{"compound": "lanthanum tantalate", "space_group": "P2/c", "method": "r2SCAN", "enthalpy of formation [eV atom⁻¹]": -3.56}